We ran harmonic transition-state theory on optB88-vdW//rev-vdW-DF2 on the reaction SiH3Cl* → SiH2Cl* + H* on Co/Si-terminated CoSi(100) precovered with 2.6 acac per nm² (1.56 nm² cell, acac: acetylacetonate) (remark: the same calculation in rev-vdW-DF2 missed its lab check on clean surfaces' barriers; the barrier may be too high, as the path starts above the reactants' lowest state) and found that its log10 of the forward rate constant in s⁻¹ at 200 °C is 8.5, its log10 of the forward rate constant in s⁻¹ at 300 °C is 9.4, its log10 of the forward rate constant in s⁻¹ at 400 °C is 10.0, its log₁₀(k_−1/s⁻¹), reverse step, per site with θ = 1 for each reacting adsorbate, T = 300 °C is 7.1 and its log10 γ (reaction probability per gas-phase collision with the surface, no blocking by the layer, 300 °C) is -2.6.
We ran r2SCAN on HSE06 geometries on substitutional vanadium on the zirconium site in monoclinic ZrO$_{2}$ (charge -1, spin 1, about C1 symmetry, nucleus: O with 2 Zr at 2.03 to 2.05 Å and 1 V at 2.05 Å, 2.05 Å from the atom with the most spin) and found that its N↑ − N↓ in the atom's Voronoi cell is 0.006 electrons.
We ran ωB97X-D3(BJ) on the gas-phase protolysis NiCl2 + HBr → NiBrCl + HCl and found that its d(Ni-Cl) for the reacting bond of reactant 1 is 2.07 angstrom, its Ni–Cl Mayer bond order in the first reactant (reacting bond) is 1.15, its Hirshfeld atomic charge on nickel in reactant 1 is 0.41 e, its length of the hydrogen–bromine bond that reacts in the second reactant is 1.42 angstrom and its Mayer's bond order for the reacting hydrogen-bromine bond in the second-listed reactant is 0.99.
We ran harmonic transition-state theory on rev-vdW-DF2 on CuI dissociation (CuI* → Cu* + I*) on Al-terminated θ-CuAl$_{2}$(001) carrying 3.4 preadsorbed CH$_{3}$CH(CH$_{2}$)CH$_{3}$ per square nanometre (1.46 nm² cell) (remark: this method missed its lab check on clean surfaces' barriers; the surface itself rearranges; DFT didn't follow the whole path) and found that its log10 of the forward rate constant in s⁻¹ at 200 °C is 9.8, its log10 of the forward rate constant in s⁻¹ at 300 °C is 10.2, its log10 of the forward rate constant in s⁻¹ at 400 °C is 10.5, its log₁₀(k_−1/s⁻¹), reverse step, per site with θ = 1 for each reacting adsorbate, T = 300 °C is 7.0 and its log10 γ (reaction probability per gas-phase collision with the surface, no blocking by the layer, 300 °C) is 0.0.
We ran r2SCAN-D4//ωB97X-D3(BJ) on the gas-phase dissociative electron attachment e⁻ + Cu(MeCp)2 → Cu(MeCp)⁻ + MeCp (remark: not checked against measurements) and found that its thermodynamic threshold energy at 0 K is 1.51 eV.
We ran LDA on r2SCAN+rVV10 geometries on an antipolar o-ZrO$_{2}$ (001) film (Pbca, freestanding, 6 cation layers thick) (indexed on a 10.1 × 5.3 × 5.1 Å cell, bare, doped with 1 Sr for Zr and 1 O vacancy per 53 Å² cell, dopants in the second cation layer) (remark: the same calculation in r2SCAN+rVV10 missed its lab check; includes a lasting rearrangement of the host; the doped film is only metastable with the dopants in the middle; includes a rearrangement of a face with the dopants in the middle) and found that its E$_{seg}$ relative to the middle of the film (negative means favorable) is -1.064 eV per Sr.
When the reaction SiH2I2* → SiH2I* + I* on Si-terminated PtSi(011) (axes b < a < c) precovered with 4.4 PF3 per nm² (1.58 nm² cell) is calculated with harmonic transition-state theory on rev-vdW-DF2 (remark: this method missed its lab check on clean surfaces' barriers; the layer rearranges into a lower form than its reference; an adsorbed state may be short-lived; the surface itself rearranges; the layer rearranges into a higher form than its reference, and a lower one may exist; the layer has a lower arrangement that the search missed; the search may have missed a lower arrangement of the layer), the log₁₀(k_−1/s⁻¹), reverse step, per site with θ = 1 for each reacting adsorbate, T = 300 °C is 2.6.
When SiI$_{3}$OCH(CH$_{3}$)$_{2}$ adsorbed on the Si/Ti termination of Ti$_{5}$Si$_{3}$(0001) is calculated with detailed balance with unit sticking on RPBE//rev-vdW-DF2 (remark: the same calculation in rev-vdW-DF2 missed its lab check on binding energies; the program warned about an electronic state; an adsorbate has partly split), the lg(k$_{des}$/s⁻¹) at T = 200 °C is 5.7, the lg(k$_{des}$/s⁻¹) at T = 300 °C is 7.9 and the lg(k$_{des}$/s⁻¹) at T = 400 °C is 9.5.
We ran HSE on substitutional lanthanum on the zirconium site complexed with substitutional tungsten on the hafnium site in HfZrO$_{4}$ in Pc, No. 7 (polar orthorhombic phase, Hf and Zr in alternate (001) planes, charge -1, spin 1, about C1 symmetry, nucleus: Hf with 7 O at 2.05 to 2.24 Å, 3.5 Å from the atom with the most spin) (remark: hardly checked against measurements for such a metal; the isotropic part lacks core polarization) and found that its smallest-magnitude principal value of the ¹⁷⁷Hf hyperfine tensor is 5.23 MHz, its intermediate-magnitude principal value of the ¹⁷⁷Hf hyperfine tensor is 5.46 MHz and its ¹⁷⁷Hf principal hyperfine coupling constant (largest in magnitude) is 6.30 MHz.
When substitutional magnesium on the indium site complexed with the hydrogen interstitial in InP (charge 0, C3v symmetry, atom: the defect's H, with 1 P and 1 Mg as neighbours) is calculated with r²SCAN (remark: the cell may be too small), the ∠P–H–Mg is 178 degrees.
We ran r²SCAN on a self-supporting film (orientation (111), thickness 1.24 nm) of cubic NiSi$_{2}$ in Fm$\bar{3}$m, No. 225 (12 atomic layers, both faces Si-terminated and cut 0.78 Å above the next Ni layer, with 8 N atoms/nm² adsorbed in an ordered layer on the top face, 300 K, current along [1-21]) (remark: not checked against measurements; the adsorbed layer is unstable against desorbing as molecules) and found that its width-normalized ballistic conductance at ΔE$_{F}$ = -0.2 eV is 7.19 G₀/nm, its width-normalized ballistic conductance at ΔE$_{F}$ = -0.1 eV is 6.95 G₀/nm, its width-normalized ballistic conductance at ΔE$_{F}$ = +0.1 eV is 6.72 G₀/nm and its width-normalized ballistic conductance at ΔE$_{F}$ = +0.2 eV is 7.18 G₀/nm.
When an O atom (bonded to 1 In and 2 Ga; 2.59 Å from the defect) at interstitial H (charge -1; as a hydroxyl; nearest metals Ga at 2.2 Å, Ga at 2.7 Å, Ga at 2.7 Å, Ga at 2.8 Å and In at 3.0 Å) in amorphous indium gallium zinc oxide with an atomic ratio of In:Ga:Zn = 1:4:1 is calculated with r²SCAN (remark: such values missed their lab check; a learned potential made the glass; metals trap two of the electrons, and in HSE06 such forms are almost never as stable as charge +1; includes a lasting rearrangement of the glass), the NQCC C_Q for ¹⁷O is 6.47 MHz and the asymmetry parameter η of the electric field gradient tensor is 0.36.
We ran r2SCAN+rVV10 on (0001)-oriented wurtzite Ga$_{0.67}$Sc$_{0.33}$N between short-circuited aluminum-terminated IrAl(001) electrodes (8 cation planes thick, ordered alloy with zigzag chains of the rarer cation, CsCl-type IrAl strained to fit the film, abrupt single-domain model, planes counted from the interface that the polarization points away from) (remark: not checked against measurements) and found that its local cation–anion polar displacement normal to the interface at cation plane 1 is 0.65 angstrom, its local cation–anion polar displacement normal to the interface at cation plane 2 is 0.62 angstrom, its local cation–anion polar displacement normal to the interface at cation plane 3 is 0.61 angstrom, its local cation–anion polar displacement normal to the interface at cation plane 4 is 0.61 angstrom, its local cation–anion polar displacement normal to the interface at cation plane 5 is 0.61 angstrom and its local cation–anion polar displacement normal to the interface at cation plane 6 is 0.62 angstrom.
When the reaction H2 → H* + H* (dissociative adsorption) on bare GaN(10-10) (0.99 nm² cell) is calculated with rev-vdW-DF2//r2SCAN+rVV10 (remark: not checked against measurements), the E$_{ads}$ before reaction (negative = bound) is -0.12 eV, the reaction energy ΔE, separated reactants → product is -1.30 eV and the reaction energy for the lowest-energy site found, from separated reactants to product is -1.75 eV.
When the reaction Ga(Me2amd)2* + F* → Ga vacancy + GaF(Me2amd)2(g) (Me2amd = N,N'-dimethylacetamidinate) at a top Ga atom (originally bonded to 6 F) on sixfold-coordinated site on GaF$_{3}$(01$\bar{1}$2) (2.01 nm² cell) is calculated with rev-vdW-DF2//r2SCAN+rVV10 (remark: not checked against measurements; a state may be metastable), the E$_{des}$ of the etch product is 4.22 eV.
We ran LAK with a full core hole on r2SCAN geometries on an O atom (neighbours In at 1.99 Å (which has 4 O), In at 2.02 Å (5 O), Ga at 2.05 Å (5 O); 2.85 Å from the defect) at an O vacancy (charge +2; the missing O was bonded to 1 In and 2 Ga; nearest metals Ga at 2.4 Å, In at 2.5 Å, Ga at 2.5 Å, In at 3.1 Å and Ga at 3.6 Å) in amorphous In-Ga mixed oxide with a molar In-to-Ga ratio of 1:2 (remark: such values missed their lab check; a learned potential made the glass; includes a lasting rearrangement of the glass) and found that its O K-edge XAS onset shift vs. the same atom in the defect-free structure is -1.85 eV and its ΔE$_{centroid}$ (O K-edge XAS, relative to the same atom without the defect) is 0.61 eV.
When an O atom (in C2H3O2; bonded to C; accepting an H bond from O) of the adsorbed product of the step OH* + AcOH → OAc* + H2O on hydroxylated rutile SnO2(110), with 4.7 terminal OH and 4.7 bridging OH per nm² (coverage 0.78 per nm²) is calculated with r2SCAN on r2SCAN+rVV10 geometries (remark: the product may have lower forms), the ground-state q$_{Bader}$(O) is -1.22 e, the net Bader charge of the core-ionized oxygen atom, core-hole charge included is -0.69 e and the ΔN$_{Bader}$ of the adsorbate (core-hole state minus ground state, overestimates charge transfer) is 0.19.
When a Mo atom (bonded to 1 C at 2.18 Å, 1 O at 2.47 Å and 6 Mo at 2.54 to 3.19 Å; bonded to the added C; in the electrode's outer plane) at interstitial C (in the electrode's outer plane) in a stack of sandwich of non-crystalline Al$_{2}$O$_{3}$ between molybdenum (110) slabs enriched in oxygen by 6.2 atoms per nm² is calculated with LAK ΔSCF on r2SCAN geometries (remark: atoms' shifts narrowly missed their lab check; one small model of the interface; the stack has a lower, rebuilt form; includes a wider rearrangement of the stack), the change in the same atom's Mo 3d binding energy on introducing the defect is -0.08 eV.
When a freestanding (100)-oriented film of rocksalt AlN (Fm-3m, 8 cation layers thick) (2×2 cell, with 2 HF taken up on each face per 32 Å² cell) is calculated with LDA on r2SCAN+rVV10 geometries (remark: not checked against measurements), the ΔE of the parent bulk phase versus wurtzite (P63mc) is 188.1 meV per cation.
When an O atom (bonded to C, and to Ti of the surface) of intact adsorbed HCOOH on chlorinated rutile TiO2(110), with 2.6 terminal Cl and 2.6 bridging Cl per nm² (coverage 0.87 per nm²) is calculated with r2SCAN on r2SCAN+rVV10 geometries, the ground-state q$_{Bader}$(O) is -1.24 e, the net Bader charge of the core-ionized oxygen atom, core-hole charge included is -0.73 e and the ΔN$_{Bader}$ of the adsorbate (core-hole state minus ground state, overestimates charge transfer) is 0.23.
When an O vacancy with added 2 F near the interface of HfO2/SiO2 on Si(001) (0.1 Å into the amorphous SiO2 from interface 1, the upper (001) face of Si against SiO2) is calculated with HISS (remark: one site in one model; not checked against measurements), the energy change on passivation, with atoms exchanged with F$_{2}$ molecules and the Fermi level at the centre of the silicon band gap (negative if energy is released) is -8.31 eV and the passivation reaction energy (negative if exothermic) from 2 HF, releasing H2 (Fermi level at mid-gap of Si) is -2.23 eV.
We ran r²SCAN on Au at the coincidence interface of Mo(110) with N-terminated TiN(111) (substituting on the most compressed Mo site, one solute atom per 0.98 nm², matched at 14:13 surface cells, rotated by 0.8°, TiN strained by 0.2% and -2.7%) (remark: not checked against measurements; an idealized interface, with no sites tried inside the TiN) and found that its segregation energy from substitutional solution in bulk molybdenum (negative when the solute is bound) is 1.03 eV.
When a surface Zn atom (bonded to 4 O; 1.3 Å below the adsorbate-free surface's top heavy atom; one of 4 alike) beside intact adsorbed C2H4 on (0001) face of wurtzite-structure ZnO after hydroxylation, carrying 5.6 OH bridges per nm² (coverage 0.92 per nm²) is calculated with r2SCAN ΔSCF on r2SCAN+rVV10 geometries (remark: the slab has an unscreened polarization field; the slab's own field lowers the top's lines by roughly 0.2 eV against the substrate's; its calibration, in a metal, may not carry over; a bond of the surface opens), the Zn 2p3/2 core ionization energy (relative to the vacuum level of the surface with no adsorbate, calibrated using one experimental peak) is 1024.48 eV.
When the reaction O-H* + ZrCl4 → O-ZrCl3* + HCl (first ligand exchange) on chlorinated α-Al$_{2}$O$_{3}$(0001) with surface densities of 5.1 nm⁻² terminal Cl and 5.1 nm⁻² bridging OH (1.37 nm² cell) is calculated with HSE06-D3(BJ)//r2SCAN+rVV10 (remark: r2SCAN+rVV10 missed its lab check on barriers; includes a rearrangement after desorption), the overall energy barrier including desorption (largest rise from any state to a subsequent one) is 1.89 eV.
We ran r²SCAN on substitutional silver on the tantalum site in ferroelectric LiTaO$_{3}$ (remark: the spin is unsure) and found that its m$_{loc}$(Ag), q = +4, PAW-sphere projection is 0.19 Bohr magnetons, its m$_{loc}$(Ag), q = -1, PAW-sphere projection is 0.33 Bohr magnetons, its m$_{loc}$(Ag), q = -2, PAW-sphere projection is 0.78 Bohr magnetons and its m$_{loc}$(Ag), q = -3, PAW-sphere projection is 0.49 Bohr magnetons.
When rs-Zn$_{0.67}$Mg$_{0.33}$O with 4.17% Al and 2.08% charge-compensating vacancies on the cation sites (stress-free, one quasi-random Zn29Mg16Al2O48 cell) is calculated with r²SCAN (remark: not checked against measurements), the a-axis length is 4.234 angstrom.
When diffusion of magnesium along the Σ3 (112)[1$\bar{1}$0] symmetrical tilt grain boundary in face-centered cubic copper is calculated with RPBE (remark: the same calculation in r2SCAN missed its lab check), the ΔE for moving the solute from its most stable bulk Cu site to the segregation site (negative = downhill) is -0.28 eV.
We ran optB88-vdW on rev-vdW-DF2 geometries on an ordered monolayer of the phosphonic acid C12H27O3P (R-PO(OH)2 → RPO3H* + ½ H2, R = dodecyl) on pristine Ta-terminated θ-TaN (0001) surface (3.84 molecules per nm², 2 per cell) (remark: not checked against measurements; the uncoated surface has a lower, rebuilt form; a head's P has sunk onto the metal, so it's no plain phosphonate; a packing with broken molecules is lower, so the layer may not last; a proton has passed between the heads, so the equation gives their average form) and found that its reaction energy per molecule relative to the uncoated surface and gas-phase molecules (negative = favorable) is -4.73 eV.
We ran r2SCAN+rVV10//rev-vdW-DF2 on the reaction 2 NiCp2(g) + 13/4 [AlH(CH3)2]2(g) → Ni2Al3(s) + 7/2 Al(CH3)3(g) + 4 CpH(g) + 5/2 CH4(g) (remark: this method missed its lab check, putting depositions too far uphill) and found that its electronic contribution to the reaction energy is -3.65 eV, its free energy change of the reaction at 200 °C, 1 bar of each gas is -6.47 eV, its free energy change of the reaction at 300 °C, 1 bar of each gas is -7.10 eV and its free energy change of the reaction at 400 °C, 1 bar of each gas is -7.71 eV.
When Au single atom on free-standing 1L 1H-MoS$_{2}$ with an opposite-face S divacancy at minimum separation, at 4% biaxial tensile strain is calculated with HSE06+rVV10 on r2SCAN+rVV10 geometries (remark: the same calculation in r2SCAN+rVV10 missed its lab check), the E$_{bind}$ at the most favourable binding site, free-atom reference, positive when bound is 3.99 eV, the saddle-point energy for passing through, measured from the free-atom limit is -3.12 eV, the most favorable site energy, adatom on the perfect sheet as reference is -3.16 eV and the relative energy of the pass-through transition state (zero: adatom on pristine sheet) is -2.29 eV.
When near-interfacial oxygen vacancy in the HfO$_{2}$/Ge(001) system (2.4 Å into the amorphous HfO2 from interface 1, the upper (001) face of Ge against HfO2, total charge +1, reaction: H in the O vacancy → the vacancy + H on a nearby anion) is calculated with HSE (remark: one path at one site in one model; the vacancy has moved by the end; more than one step, with one saddle converged; not checked against measurements), the reverse reaction barrier is 2.89 eV.
We ran TASK on V_Ga close to the coherent Al$_{0.5}$Ga$_{0.5}$N/GaN(0001) heterointerface, Al$_{0.5}$Ga$_{0.5}$N strained to GaN (1.6 Å into the Al0.5Ga0.5N from interface 1, the Ga face, (0001), of GaN against Al0.5Ga0.5N, at a site bonded to 4 N) (remark: one site in one model; a broken-symmetry spin state; the same calculation in HSE06 missed its lab check) and found that its effective correlation energy U_eff at charge state 0 is 0.87 eV.